intermetallic Cu4MgCd3Bi4 (P-43m) / r²SCAN / volume per atom: 22.3 Å³ per atom